First-principles data

Compound  Case  Theory  Remark  Result
6-atom Mg cluster on bare C54 TiSi2, (001) face  lowest flat-lying form  r2SCAN+rVV10  the thin slab distorts; the surface is metastable, as it has a lower form  minimum intra-cluster Mg-Mg bond length 2.89 angstrom; distance to the nearest surface Si atom 2.59 angstrom; net Hirshfeld spin moment of the cluster 0.0 μB; adhesion energy of the cluster to the support, without cluster relaxation energy (positive = attractive) 8.54 eV
additional H atom in a-W36Si14N50  in one cell, at the most stable site, with nearby atoms N 1.03, Si 2.31, W 2.59 Å away, without zero-point energy  PBEsol on rescaled r2SCAN geometries  not checked against measurements; a learned potential made the glass  solution energy E_s per dissolved atom at the energetically preferred site, from H2 gas -0.53 eV
In-Zn-O in the amorphous phase (In:Zn at. ratio 2:1)  O atom (bonded to 1 In and 3 Zn; to 1 In and 2 Zn without the defect; 3.21 Å from the defect) at two interstitial H from a split H2 (charge 0; as one H on metal and a hydroxyl; the metals nearest to either H are Zn at 1.6 Å, Zn at 1.7 Å, In at 2.6 Å, Zn at 2.6 Å and In at 2.6 Å)  r2SCAN  not checked against measurements; a learned potential made the glass; with the core hole its sign may differ  O 1s binding energy shift in the initial-state approximation, relative to the O mean in the pristine film 0.29 eV; initial-state O 1s core-level binding energy shift relative to the same atom in the defect-free structure 0.23 eV
rock-salt ZnO co-doped with 25 at.% Na and 25 at.% In (cation basis)  stress-free, one quasi-random Zn24Na12In12O48 cell  PBEsol  the same calculation in r2SCAN+rVV10 missed its lab check  energy referenced to the wurtzite polymorph -76.6 meV per formula unit
SiH4* → SiH3* + H* on the Ni-terminated δ-Ni2Si(100) surface (b < a < c setting) with 5.7 Cl/nm² preadsorbed  1.05 nm² cell  rev-vdW-DF2  -  transition-state Si–H bond length for the bond being broken 2.64 angstrom; magnitude of the imaginary frequency at the transition state in the rigid-slab approximation 315 cm^-1; transition-state net Bader charge of the adsorbate 0.03 e; ZPE(TS) − ZPE(reactant state) -0.06 eV
gas-phase abstraction Ir(EtCp)(CO)2 + O → Ir(cyclo[C(CHCH3)CHCHCHCH])(CO)2 + OH  -  transition-state theory with Eckart tunneling on r2SCAN-D4//ωB97X-D3(BJ)  not checked against measurements; overstated, as the saddle lies below the reactants  log10 of the bimolecular rate constant in cm³/(molecule·s) at 100 °C (high-pressure limit) -9.2; log10 of the bimolecular rate constant in cm³/(molecule·s) at 200 °C (high-pressure limit) -9.2; log10 of the bimolecular rate constant in cm³/(molecule·s) at 300 °C (high-pressure limit) -9.2; log10 of the bimolecular rate constant in cm³/(molecule·s) at 400 °C (high-pressure limit) -9.1
ScCp3 adsorbed on Al/Sc-terminated Al3Sc(111) precovered with 6.9 H per nm²  2.03 nm² cell  optB88-vdW//rev-vdW-DF2  the same calculation in rev-vdW-DF2 missed its lab check on clean surfaces; the surface itself rearranges; the search may have missed a lower arrangement of the layer  energy of adsorption (negative = exothermic) -1.10 eV; E_ads − E_ads(clean surface), positive if weaker 0.41 eV
anatase TiO2 (I41/amd) with W/(W+Ti) = 3.12% (9.1×10²⁰ cm⁻³)  periodic array of neutral dopants, at the undoped r2SCAN lattice  r2SCAN  not checked against measurements  mean linear strain ε_lin if the fixed-cell constraint were released 0.110 %; c-axis strain ε_c for an unconstrained cell -0.386 %; relative linear expansion perpendicular to c expected on cell optimization 0.359 %; linear lattice strain per unit dopant concentration 1.21 Å³; calculated bandgap shift caused solely by the dopants' lattice strain -0.034 eV
lone N ad-atom on Nb(100)  -  RPBE  not checked against measurements  ΔE_ads from the free atom (negative = exothermic) -7.934 eV
β-Si3N4(0001) with 6.0 Si-H and 6.0 NH per 100 Å²  etch step (*N)2(*NH)SiH + HF(g) → (*N)2(*NH)SiF + H2(g) (HF replacing H), 1.50 nm² cell  r2SCAN+rVV10  -  zero-point energy correction to the barrier relative to the adsorbed reactant -0.08 eV; transition-state ZPVE relative to that of the separated reactants 0.00 eV; vibrational zero-point correction to ΔE_ads of the unreacted molecule 0.08 eV; ZPVE term in ΔE_r (sep. reactants → sep. products) -0.14 eV
interstitial Ca in amorphous Ta3N5  Fermi level at mid-gap  HSE06 on r2SCAN geometries  not checked against measurements; a learned potential made the glass  lowest-energy charge state 2 e
Ga-Zn-O in the amorphous phase (Ga:Zn at. ratio 2:1)  O atom (bonded to 1 Ga and 2 Zn at 1.79 to 1.98 Å), defect-free, quenched sample 7  r2SCAN with semicore states  such values missed their lab check; a learned potential made the glass  nuclear quadrupole coupling constant C_Q of ¹⁷O -4.43 MHz
interstitial H defect in the near-interface region of an amorphous Al2O3/monolayer MoS2 stack  0.4 Å into the monolayer MoS2 from interface 2, bonded to 1 S at charge +1, bonded to 1 S at charge -1  TASK  one site in one model; the same calculation in HSE06 missed its lab check  effective electron correlation energy, U_eff, of the defect in charge state 0 0.13 eV
amorphous In-Ga-Zn oxide (In:Ga:Zn = 4:1:1)  In atom (neighbours O at 2.14, 2.16, 2.16, 2.21, 2.34 and 2.39 Å; nearest metal Zn at 3.07 Å; 2.65 Å from the defect) at interstitial H (charge +1; as a hydroxyl; nearest metals In at 2.5 Å, In at 2.6 Å, In at 2.6 Å, In at 2.7 Å and Ga at 2.8 Å)  r2SCAN ΔSCF  not checked against measurements; a learned potential made the glass; without the cell's charged background, about 0.2 eV higher per unit of positive charge  ΔBE(In 3d) relative to the In mean in the defect-free film 0.50 eV
gas-phase abstraction Ni(N,N,N',N'-tetramethylethylenediamine)Cl2 + Cl → Ni(CH3N(CH3)CH2CHN(CH3)CH3)Cl2 + HCl  tmeda: tetramethylethylenediamine  r2SCAN-D4//ωB97X-D3(BJ)  the same calculation in ωB97M-V missed its lab check on transition metals' reaction enthalpies; spin-contaminated  reaction enthalpy ΔH_r (298 K) -100.4 kJ mol⁻¹
MgO  manganese incorporated on the magnesium sublattice (Mn_{Mg}), charge 0, spin 5/2, about Oh symmetry, nucleus: Mn with 6 O at 2.16 Å, part of the defect and with the most spin  HSE06  transition-metal guests' couplings missed their lab check; the orbital term is left out, and may be large  ⁵⁵Mn principal hyperfine coupling constant of smallest magnitude -156 MHz; principal value of A(⁵⁵Mn) with the second-largest magnitude -156 MHz; ⁵⁵Mn principal hyperfine coupling constant (largest in magnitude) -156 MHz; core-polarization contribution to the ⁵⁵Mn isotropic hyperfine constant -234 MHz